First-principles data

FeCoNi4 (Pm) was studied in BEEF-vdW, where its density of states within about 0.4 eV of the Fermi energy equals 0.964 states/eV per atom, its spin polarisation near the Fermi level equals -63.53 % and its largest atomic spin magnetic moment equals 2.724 Bohr magnetons.